Relaxed structures from a DFT study of 4H-SiC (P63mc) with Tl on 2.78% of the C sites (1.3×10²¹ cm⁻³); periodic array of neutral dopants, site beside 4 Si (hexagonal), at the undoped r2SCAN lattice

They can include metastable forms, forms that only their symmetry keeps from distorting, and reference structures, such as a clean host or a free molecule. Many lattices were held, and may come from another functional.

A doped cell (35 C, 36 Si and 1 Tl atoms, net moment 0.7 μB), relaxed in r2SCAN on the undoped crystal's lattice:
72
Lattice="9.2335 0 0 -4.6167 7.9964 0 0 0 10.0772" pbc="T T T"
Si 4.617 2.665 0.02
Si 0 5.331 0
Tl 0 0 1.806
C 3.129 0.01 1.884
C 6.104 0.01 1.884
C 1.573 2.705 1.884
C 4.617 2.665 1.906
C 7.66 2.705 1.884
C 0 5.331 1.885
C 3.061 5.281 1.884
C 6.173 5.281 1.884
Si 3.08 1.778 2.536
Si 6.154 1.778 2.536
Si -1.544 4.439 2.511
Si 1.544 4.439 2.511
Si 4.617 4.44 2.536
Si 0 7.114 2.511
Si 0 2.116 2.681
Si -2.784 6.938 2.681
Si 2.784 6.938 2.681
C 3.073 1.774 4.43
C 6.161 1.774 4.43
C -1.536 4.444 4.402
C 1.536 4.444 4.402
C 4.617 4.448 4.43
C 0 7.105 4.402
C 0 1.84 4.514
C -3.024 7.077 4.514
C 3.024 7.077 4.514
Si 0 0 5.004
Si 4.617 2.665 5.049
Si 0 5.331 5.037
Si -1.552 2.694 5.072
Si 1.552 2.694 5.072
Si -3.06 5.305 5.072
Si 3.06 5.305 5.072
Si -1.508 7.994 5.072
Si 1.508 7.994 5.072
C 0 0 6.909
C -1.551 2.691 6.928
C 1.551 2.691 6.928
C 4.617 2.665 6.938
C -3.061 5.307 6.928
C 0 5.331 6.928
C 3.061 5.307 6.928
C -1.51 7.994 6.928
C 1.51 7.994 6.928
Si 1.578 0.911 7.488
Si 7.655 0.911 7.488
Si 4.617 6.174 7.488
Si 4.617 0.896 7.583
Si 0 3.556 7.559
Si 3.084 3.55 7.583
Si 6.149 3.55 7.583
Si -1.537 6.219 7.559
Si 1.537 6.219 7.559
C 1.597 0.922 9.336
C 7.637 0.922 9.336
C 4.617 6.153 9.336
C 4.617 0.891 9.469
C 0 3.553 9.454
C 3.08 3.553 9.469
C 6.153 3.553 9.469
C -1.54 6.22 9.454
C 1.54 6.22 9.454
Si 0 0 9.625
Si 3.072 0.002 10.067
Si 6.161 0.002 10.067
Si 1.538 2.66 10.067
Si 7.696 2.66 10.067
Si 3.082 5.335 10.067
Si 6.151 5.335 10.067

A doped cell (35 C, 36 Si and 1 Tl atoms, net moment 0.6 μB), relaxed in r2SCAN on the undoped crystal's lattice:
72
Lattice="9.2335 0 0 -4.6167 7.9964 0 0 0 10.0772" pbc="T T T"
Si 3.078 0.006 0.014
Si -1.539 2.665 0.002
Si 1.543 2.663 0.014
Si 4.612 2.663 0.014
Si -3.079 5.332 0.003
Si 0.001 5.332 0.003
C 0.058 0.034 1.774
C 6.097 0.034 1.774
C 3.078 5.264 1.774
C 3.078 0.001 1.891
C 1.539 2.666 1.89
C 4.616 2.666 1.891
C 7.694 2.662 1.896
C 0.003 5.333 1.896
C 6.152 5.333 1.896
Si 3.078 7.108 2.072
Si 0.006 1.769 2.505
Si 3.078 1.778 2.516
Si 6.149 1.769 2.506
Si -1.539 4.443 2.525
Si 1.549 4.441 2.506
Si 4.606 4.441 2.506
Si -3.081 7.118 2.506
Si 0.004 7.118 2.506
Tl 3.079 7.11 4.346
C 0.026 1.827 4.407
C 3.078 1.778 4.412
C 6.129 1.827 4.407
C -1.539 4.443 4.415
C 1.509 4.396 4.407
C 4.646 4.396 4.407
C -3.022 7.106 4.407
C -0.056 7.106 4.407
Si 3.078 0.003 5.039
Si -1.539 2.667 5.036
Si 1.541 2.665 5.038
Si 4.614 2.665 5.038
Si -3.077 5.331 5.036
Si 0 5.331 5.036
Si 0.303 0.175 5.204
Si 5.854 0.174 5.204
Si 3.077 4.984 5.203
C 3.078 0.002 6.928
C -1.539 2.668 6.921
C 1.539 2.666 6.928
C 4.615 2.666 6.928
C -3.077 5.331 6.921
C -0.002 5.331 6.921
C 0.047 0.028 7.031
C 6.108 0.028 7.031
C 3.077 5.277 7.031
Si 1.574 0.91 7.602
Si 4.58 0.91 7.602
Si 7.694 0.903 7.565
Si 3.077 3.513 7.602
Si 0.002 3.553 7.56
Si 6.153 3.553 7.56
Si -1.539 6.222 7.56
Si 1.527 6.213 7.565
Si 4.628 6.213 7.565
C 7.694 0.897 9.441
C 1.531 6.216 9.441
C 4.624 6.216 9.441
C 1.576 0.911 9.453
C 4.579 0.911 9.453
C 3.078 3.512 9.453
C 0.002 3.553 9.457
C 6.153 3.553 9.457
C -1.539 6.223 9.457
Si 0.036 0.021 10.008
Si 6.119 0.021 10.009
Si 3.078 5.29 10.008
